## clean RuAl(110) slab, Cl atom (bonded to Zr, and to Ru of the surface; one of 4 alike) of intact adsorbed ZrCl4, coverage 1.00 × 10¹⁴ cm⁻²
r2SCAN on r2SCAN+rVV10 geometries results
Bader charge of Cl (ground state): -0.62 e
Bader charge of Cl (with the core hole, counting its charge): -0.04 e
adsorbate's gain of Bader electrons with the core hole (which overstates the charge transfer): 0.59
range of the initial-state Cl 2p3/2 shifts over the like atoms (highest less lowest): 0.16 eV

## bare NiSi(010), in the setting Pnma, whose b is the shortest axis, Cl atom (in Cl3Ti; bonded to Ti, and to Si of the surface; one of 2 alike) of reacted TiCl4 (split into Cl3Ti (on Ni and Si) and Cl (on Si)), coverage 0.89 per nm²
r2SCAN on r2SCAN+rVV10 geometries results
remark: the thin slab distorts; the surface is metastable, as it has a lower form; other products may be lower
Bader charge of Cl (ground state): -0.72 e
Bader charge of Cl (with the core hole, counting its charge): -0.09 e
adsorbate's gain of Bader electrons with the core hole (which overstates the charge transfer): 0.56
range of the initial-state Cl 2p3/2 shifts over the like atoms (highest less lowest): 0.17 eV

## clean TiN(100) slab, Cl atom (in Cl3Si; bonded to Si) of reacted SiCl4 (split into Cl3Si (on Ti) and Cl (on Ti)), coverage 0.86 × 10¹⁴ cm⁻²
r2SCAN on r2SCAN+rVV10 geometries results
remark: other products may be lower; a charge-transfer final state, so the main line may lie higher
Bader charge of Cl (with the core hole, counting its charge): -0.06 e
adsorbate's gain of Bader electrons with the core hole (which overstates the charge transfer): 0.54

## bare m-HfO2(-111) surface, Cl atom (bonded to Al, and to Hf of the surface) of intact adsorbed AlMe2Cl, coverage 0.76 × 10¹⁴ cm⁻²
r2SCAN on r2SCAN+rVV10 geometries results
Bader charge of Cl (ground state): -0.79 e
Bader charge of Cl (with the core hole, counting its charge): -0.02 e
adsorbate's gain of Bader electrons with the core hole (which overstates the charge transfer): 0.17

## pristine (101) facet of anatase TiO2, Cl atom (in Cl3Hf; bonded to Hf, and to Ti of the surface; one of 2 alike) of the adsorbed product of the step HfCl4 → HfCl3* + Cl*, coverage 0.86 × 10¹⁴ cm⁻²
r2SCAN on r2SCAN+rVV10 geometries results
remark: the product may have lower forms
Bader charge of Cl (ground state): -0.62 e
Bader charge of Cl (with the core hole, counting its charge): 0.05 e
adsorbate's gain of Bader electrons with the core hole (which overstates the charge transfer): 0.24
range of the initial-state Cl 2p3/2 shifts over the like atoms (highest less lowest): 0.26 eV

## hydroxyl-covered MgO(111) bearing 13.1 bridge-bonded OH per nm², Cl atom (bonded to Ti; accepting an H bond from O; one of 4 alike) of intact adsorbed TiCl4, coverage 1.09 × 10¹⁴ cm⁻²
r2SCAN on r2SCAN+rVV10 geometries results
remark: a bond of the surface opens
Bader charge of Cl (ground state): -0.61 e
Bader charge of Cl (with the core hole, counting its charge): 0.06 e
adsorbate's gain of Bader electrons with the core hole (which overstates the charge transfer): 0.18
range of the initial-state Cl 2p3/2 shifts over the like atoms (highest less lowest): 0.11 eV

## bare Al(111) slab, Cl atom (in Cl3Hf; bonded to Hf; one of 3 alike) of the adsorbed product of the step HfCl4 → HfCl3* + Cl*, coverage 0.91 × 10¹⁴ cm⁻²
r2SCAN on r2SCAN+rVV10 geometries results
remark: the product may have lower forms
Bader charge of Cl (ground state): -0.62 e
Bader charge of Cl (with the core hole, counting its charge): 0.02 e
adsorbate's gain of Bader electrons with the core hole (which overstates the charge transfer): 0.69
range of the initial-state Cl 2p3/2 shifts over the like atoms (highest less lowest): 0.05 eV

## bare W(110) slab, Cl atom (bonded to 3 W of the surface; one of 2 alike) of reacted TiCl4 (split into Cl2Ti (on W) and 2 × Cl (on W)), coverage 0.88 × 10¹⁴ cm⁻²
r2SCAN on r2SCAN+rVV10 geometries results
remark: other products may be lower
Bader charge of Cl (ground state): -0.66 e
Bader charge of Cl (with the core hole, counting its charge): -0.14 e
adsorbate's gain of Bader electrons with the core hole (which overstates the charge transfer): 0.55

## Ru(0001) surface with a 1/4 ML p(2×2) oxygen adlayer in hcp hollow sites, Cl atom (bonded to 3 Ru of the surface; one of 2 alike) of reacted Si(nPr)Cl3 (split into C3H7ClSi (on O and Ru) and 2 × Cl (on Ru)), coverage 0.99 × 10¹⁴ cm⁻²
r2SCAN on r2SCAN+rVV10 geometries results
remark: other products may be lower
Bader charge of Cl (ground state): -0.43 e
Bader charge of Cl (with the core hole, counting its charge): 0.00 e
adsorbate's gain of Bader electrons with the core hole (which overstates the charge transfer): 0.63

## α-quartz SiO2(10-10) with 7.6 vicinal silanols per nm², Cl atom (in Cl3Hf; bonded to Hf; accepting an H bond from O; one of 3 alike) of the adsorbed product of the step O-H* + HfCl4 → O-HfCl3* + HCl, coverage 0.76 × 10¹⁴ cm⁻²
r2SCAN on r2SCAN+rVV10 geometries results
remark: the product may have lower forms
Bader charge of Cl (ground state): -0.66 e
Bader charge of Cl (with the core hole, counting its charge): 0.07 e
adsorbate's gain of Bader electrons with the core hole (which overstates the charge transfer): 0.17
range of the initial-state Cl 2p3/2 shifts over the like atoms (highest less lowest): 0.07 eV

## bare m-ZrO2(-111) surface, Cl atom (bonded to Hf, and to Zr of the surface; one of 2 alike) of intact adsorbed HfCl4, coverage 0.75 × 10¹⁴ cm⁻²
r2SCAN on r2SCAN+rVV10 geometries results
remark: partly dissociated, with a bond stretched by over 18%
Bader charge of Cl (ground state): -0.69 e
Bader charge of Cl (with the core hole, counting its charge): 0.04 e
adsorbate's gain of Bader electrons with the core hole (which overstates the charge transfer): 0.22
range of the initial-state Cl 2p3/2 shifts over the like atoms (highest less lowest): 0.33 eV

## bare Rh(111) slab, Cl atom (bonded to Nb) of intact adsorbed NbCl5, coverage 1.01 × 10¹⁴ cm⁻²
r2SCAN on r2SCAN+rVV10 geometries results
remark: at best metastable, as a reacted form is lower
Bader charge of Cl (ground state): -0.55 e

## zinc-blende GaAs (F-43m), Cl on As's site, charge 0, atom: Cl with 4 Ga at 2.41 to 2.98 Å, part of the defect
r2SCAN results
Bader charge of Cl (ground state): -0.66 e

## bare Ir(111) slab, Cl atom (in Cl4Ta; bonded to Ta) of the adsorbed product of the step TaCl5 → TaCl4* + Cl*, coverage 0.98 × 10¹⁴ cm⁻²
r2SCAN on r2SCAN+rVV10 geometries results
remark: the product may have lower forms
Bader charge of Cl (ground state): -0.54 e
Bader charge of Cl (with the core hole, counting its charge): 0.04 e
adsorbate's gain of Bader electrons with the core hole (which overstates the charge transfer): 0.76

## bare Co(0001) slab, Cl atom (bonded to 3 Co of the surface) of reacted MoCl5 (split into Cl4Mo (on Co) and Cl (on Co)), coverage 1.19 × 10¹⁴ cm⁻²
r2SCAN on r2SCAN+rVV10 geometries results
remark: other products may be lower
Bader charge of Cl (ground state): -0.52 e
Bader charge of Cl (with the core hole, counting its charge): -0.03 e
adsorbate's gain of Bader electrons with the core hole (which overstates the charge transfer): 0.63

## ZrN (Fm-3m), Cl migration by the interstitial mechanism, at rest Cl takes a site of N and pushes that atom out, at the highest saddle for diffusion in three dimensions, Cl next to 4 Zr and 4 N, host N displaced off the lattice sites
r2SCAN results
Bader charge of Cl: -0.82 e
Bader volume of Cl: 14.1 Å³